Simulation summary

When monoclinic Sr4InSi (C2/c) is calculated with r2SCAN, the net magnetization is 0.03 Bohr magnetons per atom.

When monoclinic LiMnBr3 (P2_1/m) is calculated with r2SCAN+U+rVV10 shifted to the HSE06 gap, the long-wavelength index of refraction is 1.88, the ε∞ is 3.53, the index of refraction at 589 nm is 1.92, the Δn (long-wavelength limit) is 0.021, the birefringence at 589 nm is 0.023 and the reciprocal dispersive power is 31.